Computed values

| Compound | Symmetry | Method | Remark | Energy of mixing ΔE<sub>mix</sub> (reference states: In<sub>3</sub>SbSe<sub>2</sub> and In<sub>3</sub>SbS<sub>2</sub>, both in space group I4/mmm) [meV/atom] |
|---|---|---|---|---|
| In6 S1 Sb2 Se3 | Amm2, No. 38 | AM05 | doubtful: it includes the strain energy of another functional's geometry | 1.096 |
| In3 S1 Sb1 Se1 | Cmcm, No. 63 | r2SCAN | doubtful: the cell and its end members may not have kept one structure | 0.297 |